First-principles data

Cd1 Mg2 Se4 Zn1 in P3m1, No. 156, V_Cd⁰, 32-atom supercell, elemental reference states by r²SCAN → formation energy 3.8 eV
(111) L12 Cu₃Zn surface, slab thickness = 4.2 Å by HSE06 → theoretical band gap 0.0 eV
ilmenite-type zinc metastannate by PBEsol → formation energy -1.6 eV per atom
MnCl₄ (manganese tetrachloride) in P2/c, No. 13, Clᵢ⁰, supercell of 30 atoms by r2SCAN+rVV10 → net spin moment of the cell 19 μB, largest spin moment on one atom 3.630 μB